Crystal & Symmetry & Case & Theory & Remark & Result \\
\hline
initially bare Rh(100), after adsorbing 7.0 Cl per nm² & - & reaction 1/2 Cl2(g) → Cl(surface), 1.15 nm² cell & rev-vdW-DF2//r2SCAN+rVV10 & r2SCAN+rVV10 missed its lab check; r2SCAN+rVV10's magnetism here may be an artefact & average reaction energy from zero to this coverage -2.12 eV; coverage-averaged reaction energy, 3.5 nm⁻² → this coverage -1.88 eV \\
bare (111)-oriented platinum surface & - & F atom (bonded to Pt of the surface; F-surface Pt 1.95 Å) of reacted ClF3 (split into ClF (on Pt) and 2 × F (on Pt)), coverage 0.94 per nm² & r2SCAN ΔSCF on r2SCAN+rVV10 geometries & its lab check passed, but had no case like this; other products may be lower & E_B(F 1s) (E_F = 0, calibrated to one experimental line) 681.36 eV \\
amorphous phase of In-Ga-Zn-O with 1:3:6 cation stoichiometry & - & In atom (bonded to 6 O at 2.15 to 2.28 Å), defect-free, quenched sample 5 & r2SCAN & such values missed their lab check, which had only other elements; a learned potential made the glass & ¹¹⁵In quadrupolar coupling constant C_Q 115 MHz; asymmetry parameter of the nuclear quadrupole interaction 0.52 \\
a 5-atom Zn cluster on Ru(0001), with a quarter layer of O in hcp hollows (2×2) & - & lowest form found, unreacted with the surface & RPBE & the same calculation in r2SCAN+rVV10 missed its lab check; a larger cell may hold a lower, longer shape; rests on an intact structure that is metastable against reacting with the surface; a cluster changed between flat and heaped in this method & energy gain per atom on clustering of isolated adatoms (positive if clustering is favourable) 0.12 eV; energy to remove one atom from the cluster as an isolated adatom 0.17 eV; E/atom above the bulk metal -0.04 eV; mean adsorption energy per atom relative to free atoms (positive = exothermic) 0.78 eV; energy required to break up into separate 3- and 2-atom clusters on the surface 0.23 eV \\
corundum (alumina) & - & Ge at the Al position, net spin 0 μB at charge +1 and 1 μB at charge 0 & HISS & one charge is never the lowest (negative U); such values missed their lab check & classical (Franck-Condon) emission energy for radiative electron capture at charge +1 0.39 eV; vertical optical ionization energy, electron to the conduction band, initial charge state 0 4.89 eV; E_em for hole capture at q = 0 (vertical, if radiative) 4.55 eV; vertical photoionization energy for hole emission from charge state +1 9.06 eV \\
O interstitial near the amorphous HfO₂/amorphous Al₂O₃ interface & - & 1.7 Å into the amorphous Al2O3 from interface 1, bonded to 2 Al + 1 Hf at charge +2, bonded to 3 Al at charge -2, Fermi level at the VBM of amorphous HfO2, against O2 molecules & r2SCAN & one site in one model; includes a wider rearrangement of the stack; its depth differs with its charge; not checked against measurements & E^f (q = -2) 3.23 eV \\
Ge(001)-(2×1):H surface, apart from the reacting sites & - & reaction F* + H* → HF(g) (recombinative desorption) at the two atoms of one dimer (Ge-F and Sn-H), 2.56 nm² cell & r2SCAN+rVV10 & not checked against measurements & reaction energy ΔE_r to the isolated products 1.40 eV; ΔE_r to the adsorbed product state, prior to desorption 1.14 eV; energy of desorption of the gaseous product 0.26 eV \\
amorphous Ga2O3 & - & O atom (bonded to 4 Ga; 3.78 Å from the defect) at an O vacancy holding one H (charge -1; as H on metal; the missing O was bonded to 3 Ga; nearest metals Ga at 1.9 Å, Ga at 2.0 Å, Ga at 2.2 Å, Ga at 3.0 Å and Ga at 3.2 Å) & r2SCAN & such values missed their lab check; a learned potential made the glass; metals trap two of the electrons & nuclear quadrupole coupling constant C_Q of ¹⁷O -2.82 MHz; asymmetry parameter of the nuclear quadrupole interaction 0.23 \\
the reaction Mo(CH2CHCH2)Cp(CO)2* → MoCp(CO)2* + CH2CHCH2* on Mo(321) & - & - & optB88-vdW//rev-vdW-DF2 & the same calculation in rev-vdW-DF2 missed its lab check; DFT didn't follow the whole path & apparent activation barrier, referenced to the gas-phase reactant -4.58 eV \\
glassy GeS₂ & - & reaction Ge-S + H2S → Ge-SH + H-S of one molecule with one Ge-S bond, mean over 3 typical bonds & r2SCAN on r2SCAN+rVV10 geometries & the same calculation in r2SCAN+rVV10 missed its lab check on reaction energies; a learned potential made the glass & energy of the product minus that of the free molecule plus the empty glass 0.65 eV \\
bare (111)-oriented copper surface & - & W atom (bonded to 5 Cl, and to 3 Cu of the surface) of intact adsorbed WCl5, coverage 1.14 per nm² & r2SCAN+rVV10 & may be in another magnetic state & smallest bonded W–Cl distance 2.30 Å; longest W–Cl bond length 2.51 Å; smallest r(W–Cu) to a substrate atom 2.55 Å; maximum W–Cu bond distance to the substrate 2.91 Å; height above the topmost non-hydrogen atom of the adsorbate-free surface 2.3 Å \\
TaSi2 & P6222 & interstitial V & r2SCAN & - & QTAIM atomic charge q(V) 0.10 e; μ(V) 0 μB; Ω_rel 19.9 Å³; d_min(V-Si) 2.17 Å; d_min(V-Ta) 2.59 Å \\
surface reaction Co(CO)₄* + O* ⟶ Co(CO)₃* + CO₂* on the Co(0001) slab & - & - & optB88-vdW//rev-vdW-DF2 & this method puts whole depositions too far uphill; a ligand is bound by another atom than usual & energy of reaction with all species adsorbed separately 1.00 eV \\
amorphous GeSe2 & - & one H2 molecule & r2SCAN on r2SCAN+rVV10 geometries & not checked against measurements; a learned potential made the glass & overall permeation barrier along the optimal minimum-energy path (MEP) through the glass, referenced to the isolated gas species (5-cell median) 0.38 eV; median diffusion activation energy E_D (5 cells, maximum along the most favourable pathway through the glass, measured from the most stable site) 0.42 eV \\
amorphous oxide of In and Ga in the atomic ratio 3:1 & - & O atom (bonded to 3 In; 2.65 Å from the defect) at an O vacancy (charge +2; the missing O was bonded to 4 In; nearest metals In at 2.1 Å, In at 2.2 Å, In at 2.4 Å, In at 2.6 Å and In at 3.5 Å) & LAK on r2SCAN geometries & such values missed their lab check; a learned potential made the glass; the structure isn't a minimum in HSE06 & nuclear quadrupole coupling constant C_Q of ¹⁷O 4.14 MHz \\
wurtzite Al0.67Sc0.33N with Y on 16.7% of the cation sites & - & (0001) film at 0% biaxial strain, one quasi-random Al24Sc16Y8N48 cell, uniform polarization reversal through the layered hexagonal structure & r2SCAN+rVV10 & - & spontaneous polarization P_s (half the switched charge along c) 89.5 μC/cm2; average relative displacement of anions and cations on polarization reversal 0.915 Å; effective anion charge averaged over the switching path -3.07 e \\